Simulation summary

Q: What does SOGGA give for Mg2Cd2TeS3 in Cm?
A: The Hill-averaged shear modulus G_H is 15.36 GPa, the aggregate Young's modulus Y (VRH) is 42.04 GPa, the highest Γ-point phonon frequency of the simulation cell is 363.9 1/cm, the enthalpy of mixing ΔH_mix from the Cm end members MgCdTe2 and MgCdS2 is 46.25 meV atom⁻¹, the Poisson's ratio (Voigt–Reuss–Hill average) is 0.369 and the longitudinal sound speed in the polycrystalline material is 4.289 km s⁻¹.

Q: What does EAM (force field) give for MoPt5Cu4 in P4/mmm?
A: The Hill-averaged shear modulus G_H is 49.55 GPa, the aggregate Young's modulus Y (VRH) is 137.0 GPa, the elastic constant C11 is 293.1 GPa, the elastic constant C12 is 126.8 GPa, the elastic constant C13 is 176.9 GPa and the elastic constant C33 is 210.7 GPa.

Task: estimate the MACE-MPA-0 (machine-learned potential) result for VMoPt12Pd2 in I4/mmm.
Answer: Hill-averaged shear modulus G_H 77.67 GPa, aggregate Young's modulus Y (VRH) 210.6 GPa, highest Γ-point phonon frequency of the simulation cell 185.9 1/cm, enthalpy of mixing ΔH_mix from the P4/mmm end members VPt6Pd and MoPt6Pd 0.469 meV atom⁻¹, Poisson's ratio (Voigt–Reuss–Hill average) 0.356 and longitudinal sound speed in the polycrystalline material 4.373 km s⁻¹

Q: What does PET-OMAD-S (machine-learned potential) give for ScTiP in P4/nmm?
A: The Hill-averaged shear modulus G_H is 63.01 GPa, the aggregate Young's modulus Y (VRH) is 160.8 GPa, the elastic constant C11 is 163.1 GPa, the elastic constant C12 is 118.9 GPa, the elastic constant C13 is 68.99 GPa and the elastic constant C33 is 240.3 GPa.